DFT results

At the DFT-r2SCAN level, hexagonal AuIn2GaO5 (gold indium gallium oxide) [P-6m2, hexagonal] shows a volumetric mass density of 8.21 g/cm³, an energy relative to competing phases of 11 meV per atom and an E_coh per atom of 4.42 eV per atom.

At the G0W0@r2SCAN level, LiBa2Al(BF4)2F6 [R3] shows a computed difference between the direct and fundamental G0W0 band gaps without excitonic effects of 0.06 eV.

According to DFT-r2SCAN, HfTiFe3Ga [R3m] has a K0 of 142 GPa.

At the DFT-r2SCAN level, Hf3WN6 [Pcca] shows an atomic volume of 12.2 Å³/atom.